Calculated properties

crystal  symmetry  case  theory  cubic-to-harmonic force ratio in percent at classical thermal displacements  percentage share of four-phonon interactions in the scattering of heat-conducting phonons  coherences' conductivity κC as a percentage of total lattice thermal conductivity
K2B2S7  C2/c  at 300 K  r²SCAN  16  12  16